An S atom (bonded to H and C, and to Si of the surface) of intact adsorbed MeSH on dried amorphous SiO2 surface with strained, exposed Si and a free OH density of 1.4 nm⁻² (coverage 0.69 per nm²) was studied in r2SCAN on r2SCAN+rVV10 geometries (remark: one small patch, and a learned potential made the glass; the surface is metastable, as it has a lower form), where its ground-state Bader charge of S equals -0.01 e, its q_Bader(S) with the core hole (hole charge included) equals -0.09 e and its Bader electrons gained by the adsorbate upon core-hole creation (overestimates the charge transfer) equals 0.18. Within r²SCAN, the Zn self-interstitial next to S replacing O in ZnO (charge +2, atom: S with 5 Zn at 2.28 to 2.40 Å, part of the defect) is found to have a ground-state Bader charge of S of -0.95 e. Within r2SCAN on r2SCAN+rVV10 geometries, an S atom (in F3S; bonded to 3 F, and to Ni of the surface) of reacted SF6 (split into F3S (on Ni) and 3 × F (on Si)) on pristine NiSi(010) in the Pnma setting with b as the smallest lattice parameter (coverage 0.89 per nm²) (remark: the thin slab distorts; the surface is metastable, as it has a lower form; other products may be lower) is found to have a ground-state Bader charge of S of 2.07 e, a q_Bader(S) with the core hole (hole charge included) of 1.32 e and a Bader electrons gained by the adsorbate upon core-hole creation (overestimates the charge transfer) of 1.17. An S atom (bonded to H and C, and to Ni of the surface) of intact adsorbed MeSH on pristine NiAl(110) (coverage 1.08 per nm²) was studied in r2SCAN on r2SCAN+rVV10 geometries, where its ground-state Bader charge of S equals 0.01 e, its q_Bader(S) with the core hole (hole charge included) equals -0.14 e and its Bader electrons gained by the adsorbate upon core-hole creation (overestimates the charge transfer) equals 0.63. An S atom (in SH; bonded to H, and to Al of the surface) of reacted H2S (split into SH (on Al) and H (on N)) on pristine AlN(10-10) (coverage 1.08 per nm²) was studied in r2SCAN on r2SCAN+rVV10 geometries (remark: other products may be lower), where its ground-state Bader charge of S equals -0.71 e, its q_Bader(S) with the core hole (hole charge included) equals -0.36 e and its Bader electrons gained by the adsorbate upon core-hole creation (overestimates the charge transfer) equals 0.20. An S atom (bonded to H and C, and to Co of the surface) of intact adsorbed BuSH on bare CoSi2(111), ending in a Si-Co-Si trilayer (coverage 0.91 per nm²) was studied in r2SCAN on r2SCAN+rVV10 geometries, where its ground-state Bader charge of S equals -0.01 e, its q_Bader(S) with the core hole (hole charge included) equals -0.15 e and its Bader electrons gained by the adsorbate upon core-hole creation (overestimates the charge transfer) equals 0.65. S_Sb at the (111) intrinsic stacking fault in GaSb (F-43m) (charge +1) was studied in r²SCAN, where its Bader charge on S at the site closest to the fault plane equals -0.94 e, its distance between sulfur and its closest atom, for S on the site nearest the fault plane equals 2.545 angstrom, its Bader charge of S far from the fault equals -0.94 e and its d_NN(S) far from the fault equals 2.542 angstrom. An S atom (in CH3S; bonded to C, and to 3 Mo of the surface) of reacted MeSH (split into CH3S (on Mo) and H (on Mo)) on clean Mo(110) surface (coverage 0.89 per nm²) was studied in r2SCAN on r2SCAN+rVV10 geometries (remark: other products may be lower), where its ground-state Bader charge of S equals -0.66 e, its q_Bader(S) with the core hole (hole charge included) equals -0.55 e and its Bader electrons gained by the adsorbate upon core-hole creation (overestimates the charge transfer) equals 0.77. An S atom (bonded to H and C, and to Ru of the surface; donating an H bond to O) of intact adsorbed MeSH on O-precovered Ru(0001) (0.25 ML, hcp sites, 2×2) (coverage 0.99 per nm²) was studied in r2SCAN on r2SCAN+rVV10 geometries, where its ground-state Bader charge of S equals 0.03 e, its q_Bader(S) with the core hole (hole charge included) equals -0.11 e and its Bader electrons gained by the adsorbate upon core-hole creation (overestimates the charge transfer) equals 0.61.